First-principles data

Within HSE06, iridium substituting for gallium (Ir_Ga) in β-gallium(III) oxide (C2/m) (charge +2, spin 1, on the Ga site with 6 O at a mean 2.00 Å, about Cs symmetry, nucleus: Ga with 4 O at 1.82 to 1.90 Å, 3.41 Å from the atom with the most spin, mean of 2 alike) (remark: the isotropic part lacks core polarization) is found to have a smallest-magnitude principal value of the ⁶⁹Ga hyperfine tensor of -6.10 MHz, a middle principal value of A(⁶⁹Ga) by magnitude of -8.44 MHz and a gallium-69 hyperfine parameter along the principal axis of strongest coupling of -8.84 MHz.

Niobium substituting for gallium (Nb_Ga) in GaN (gallium(III) nitride) (charge +1, spin 1/2, about C1 symmetry, nucleus: Ga with 4 N at 1.93 to 1.97 Å, 3.18 Å from the atom with the most spin) was studied in HSE06 (remark: the isotropic part lacks core polarization), where its smallest-magnitude principal value of the ⁶⁹Ga hyperfine tensor equals 103 MHz, its middle principal value of A(⁶⁹Ga) by magnitude equals 103 MHz and its gallium-69 hyperfine parameter along the principal axis of strongest coupling equals 114 MHz.